Simulation summary

association complex formed by AlH(CH₃)₂ and Al(C₂H₅)₃ in the gas phase before they exchange ligands to yield Al(C₂H₅)(CH₃)₂ and AlH(C₂H₅)₂, in the singlet electronic state
functional: ωB97M-V//ωB97X-D3(BJ)
remark: not checked against measurements
enthalpy change from the free reactants at 298 K: -89.8 kJ mol⁻¹

intermediate complex in the ligand exchange InF₃ + Al(CH₃)₂Cl → InClF₂ + Al(CH₃)₂F in the gas phase, 2S+1 = 1, both reactant-side and product-side bonds present
functional: ωB97M-V//ωB97X-D3(BJ)
remark: not checked against measurements
enthalpy change from the free reactants at 298 K: -209.1 kJ mol⁻¹

reactant complex of the gas-phase abstraction Ni(tmeda)Cl2 + OH → Ni(CH3N(CH3)CH2CHN(CH3)CH3)Cl2 + H2O, doublet; tmeda: tetramethylethylenediamine
functional: ωB97M-V//ωB97X-D3(BJ)
remark: not checked against measurements; spin-contaminated
enthalpy change from the free reactants at 298 K: -94.2 kJ mol⁻¹

the product complex of the gas-phase ligand exchange AlCl3 + AlI3 → AlCl2I + AlClI2, singlet
functional: ωB97M-V//ωB97X-D3(BJ)
remark: not checked against measurements
enthalpy change from the free reactants at 298 K: -120.3 kJ mol⁻¹

intermediate of the gas-phase addition Ta((CH3)3CN)(N(CH3)2)3 + BH3 → TaH(BH2NC(CH3)3)(N(CH3)2)3, 2S+1 = 1, both reactant-side and product-side bonds present
functional: r2SCAN-D4//ωB97X-D3(BJ)
remark: not checked against measurements
enthalpy change from the free reactants at 298 K: -179.3 kJ mol⁻¹

the product complex of the gas-phase ligand exchange MoO2Cl2 + Si2H6 → MoH(O)2Cl + SiH3SiH2Cl, singlet
functional: r2SCAN-D4//ωB97X-D3(BJ)
remark: not checked against measurements
enthalpy change from the free reactants at 298 K: 38.5 kJ mol⁻¹

association complex formed by Al(CH₃)₂Cl and AlH₃ in the gas phase before they exchange ligands to yield AlH(CH₃)₂ and AlH₂Cl, in the singlet electronic state
functional: ωB97M-V//ωB97X-D3(BJ)
remark: not checked against measurements
enthalpy change from the free reactants at 298 K: -102.7 kJ mol⁻¹

the reactant complex of the gas-phase reaction MoOF4 + Si(OH)(OSiH3)3 → MoO(OSi(OSiH3)3)F3 + HF, singlet; second reactant: a molecular model of a lone silanol; surface modeled: silica
functional: ωB97M-V//ωB97X-D3(BJ)
remark: not checked against measurements
enthalpy change from the free reactants at 298 K: -76.4 kJ mol⁻¹

reactant-side complex (gas-phase protolysis, MoOCl₄ + HCOOH → MoO(HCOO)Cl₃ + HCl), in the singlet electronic state
functional: PW6B95-D3(BJ)//ωB97X-D3(BJ)
remark: not checked against measurements
enthalpy change from the free reactants at 298 K: -59.3 kJ mol⁻¹

complex of Ir(C₂H₅)F₅ with Zn(C₂H₅)F formed when IrF₆ and Zn(C₂H₅)₂ exchange ligands in the gas phase, S = 3/2
functional: PW6B95-D3(BJ)//ωB97X-D3(BJ)
remark: not checked against measurements; strong spin-orbit coupling is left out
enthalpy change from the free reactants at 298 K: -362.1 kJ mol⁻¹

an intermediate of the gas-phase ligand exchange TaBr5 + AlH3 → TaHBr4 + AlH2Br, singlet, with both the old and the new bonds
functional: PW6B95-D3(BJ)//ωB97X-D3(BJ)
remark: not checked against measurements
enthalpy change from the free reactants at 298 K: -138.2 kJ mol⁻¹

complex between the products Al(CH₃)₂I and HCl of the gas-phase Al(CH₃)₂Cl + HI protolysis, in the singlet electronic state
functional: PBE0-D3(BJ)//ωB97X-D3(BJ)
remark: not checked against measurements
enthalpy change from the free reactants at 298 K: -21.5 kJ mol⁻¹